bare a-InGaZnO$_4$ surface, O atom (in C2H3O2; bonded to C, and to In of the surface) of reacted acetic acid (split into C2H3O2 (on In and Zn) and H (on O)), coverage 0.86 per nm²; r²SCAN on r²SCAN+rVV10 geometries (remark: one small patch, and a learned potential made the glass; other products may be lower); Bader charge of O (ground state): -1.28 e; Bader charge of O (with the core hole, counting its charge): -0.73 e; adsorbate's gain of Bader electrons with the core hole (which overstates the charge transfer): 0.20